Computed values

Q: What does GGA-PBEsol give for a neutral missing hydrogen atom in Rb2MgFeH6 (P-3m1, #164) (60-atom cell, from the pure elements)?
A: The energy of formation is 1.56 eV.

Q: What does DFT-LDA give for a neutral missing selenium atom (site 6 of 7) in CdZn6Se7 (R3m, #160) (42-atom cell, from the pure elements) (remark: doubtful: it includes the strain energy of another functional's geometry)?
A: The energy of formation is 3.86 eV.

Q: What does HSE give for tantalum incorporated on the ruthenium sublattice in RuAl2 (I4/mmm, #139) (1 in 9) (remark: doubtful: the k-mesh, or the interpolation on it, may be too coarse)?
A: The net spin magnetic moment per cell is 0.250 μ_B and the maximum atom-resolved spin moment is 0.075 μ_B.

Task: estimate the HSE result for lanthanum incorporated on the barium sublattice in BaMnAl3 (Pm-3m, #221) (1 in 8) (remark: doubtful).
Answer: density of states within about 0.4 eV of the Fermi energy 0.255 states/eV per atom

Task: estimate the r²SCAN result for iridium incorporated on the platinum sublattice (4-fold site) in Ba2Pt3AuGa4 (P-4m2, #115) (1 in 12).
Answer: substitutional energy 1.00 eV

Task: estimate the BEEF-vdW result for cobalt incorporated on the nickel sublattice in V7Ni (Im-3m, #229) (1 in 4).
Answer: density of states within about 0.4 eV of the Fermi energy 1.436 states/eV per atom

Task: estimate the r²SCAN result for a neutral Ni vacancy (3-fold site) in HfTi2Ni2Si3 (Pm) (32-atom cell).
Answer: density of states within about 0.4 eV of the Fermi energy 0.751 states/eV per atom

Task: estimate the r²SCAN result for indium incorporated on the rhodium sublattice in Ca3CoRhO6 (R-3c, #167) (1 in 4).
Answer: net spin magnetic moment per cell 16 μ_B and maximum atom-resolved spin moment 2.897 μ_B

Q: What does EAM (force field) give for AuAl (P6_3/mcm, #193)?
A: The V/N is 19.5 Å3/atom.

Q: What does r²SCAN give for neutral antimony on the calcium site in Ca2Pd3Sb2 (C2/m, #12) (28-atom cell, from the pure elements)?
A: The energy of formation is 1.90 eV.

Task: estimate the r²SCAN result for Ba2IrO6(110) (Fm-3m, #225) (11.4 Å film).
Answer: density of states within about 0.2 eV of the Fermi energy 0.750 states/eV per atom

Task: estimate the r2SCAN+rVV10 result for arsenic incorporated on the sulfur sublattice in K2CuVS4 (Fddd, #70) (1 in 16).
Answer: net spin magnetic moment per cell 1 μ_B and maximum atom-resolved spin moment 0.300 μ_B